Calculated properties

Calculations on the Ni<sub>i</sub> defect in rhombohedral InSe with DFT-HSE06 (remark: a lower state may be missing; less sure for a partly filled d or f shell; this method missed its lab check) yield a transition level ε(1+/0) measured from the VBM of 0.70 eV and a transition level ε(1+/0) measured down from the CBM of 0.45 eV.
With DFT-r2SCAN, we obtain for interstitial Ga in amorphous HfO<sub>2</sub> (averaged over cells with only the lowest-energy site of each counted) (remark: not checked against measurements; a learned potential made the glass) a transition level ε(3+/1+) measured from the VBM of 2.83 eV.
Calculations on the Ti<sub>W</sub> defect in tungstenite (WS<sub>2</sub>) in P6<sub>3</sub>/mmc (μ<sub>tot</sub>(q = 0) = 0 μB, μ<sub>tot</sub>(q = -1) = 1 μB) with DFT-r2SCAN (remark: this method missed its lab check) yield a transition level ε(0/1−) measured from the VBM of 0.09 eV and a transition level ε(0/1−) measured down from the CBM of 1.00 eV.
Calculations on the Rh<sub>Zn</sub> defect in ordered Mg<sub>0.5</sub>Zn<sub>0.5</sub>Se in P-4m2 (ordered alloy) with r2SCAN+rVV10 with HSE06 band edges (remark: less sure for a partly filled d or f shell; a charge may not be stable; the host's gap may be too narrow) yield a transition level ε(2+/1+) measured from the VBM of 0.17 eV and a transition level ε(2+/1+) measured down from the CBM of 2.77 eV.
With DD-RSH-CAM, we obtain for the Ag<sub>Pb</sub> defect in TiZrPb<sub>2</sub>O<sub>6</sub> in R3m (at the 3a Wyckoff position with 9 O nearest neighbours, average distance 2.77 Å) (remark: less sure for a partly filled d or f shell; a charge may not be stable; this method missed its lab check) a transition level ε(1+/1−) measured from the VBM of 0.74 eV, a transition level ε(1+/1−) measured down from the CBM of 3.68 eV, a transition level ε(1−/2−) measured from the VBM of 3.34 eV and a transition level ε(1−/2−) measured down from the CBM of 1.08 eV.
Calculations on the Pt<sub>i</sub> defect in zircon-type ZrSiO<sub>4</sub> with G₀W₀@r2SCAN + r2SCAN relaxation energies (remark: a lower state may be missing; spin-orbit coupling matters here, and is left out; less sure for a partly filled d or f shell; the host's gap may be too narrow; not converged with the cell's size; not checked against measurements) yield a transition level ε(0/2−) measured from the VBM of 5.33 eV.
With HISS, we obtain for Zn<sub>Si</sub>-Cr<sub>i</sub> in diamond cubic Si (μ<sub>tot</sub>(q = 0) = 4 μB, μ<sub>tot</sub>(q = -1) = 5 μB) (remark: this method missed its lab check) a transition level ε(0/1−) measured from the VBM of 1.05 eV and a transition level ε(0/1−) measured down from the CBM of 0.38 eV.
With DD-r2SCAN, we obtain for the Zr<sub>Sc</sub> defect in cubic Sc<sub>2</sub>O<sub>3</sub> (Sc site surrounded by 6 O atoms averaging 2.12 Å away, m<sub>tot</sub>(q = 0) = 1 μB, m<sub>tot</sub>(q = -1) = 0 μB) (remark: one charge is never the lowest (negative U)) a transition level ε(0/1−) measured from the VBM of 5.83 eV and a transition level ε(0/1−) measured down from the CBM of 0.88 eV.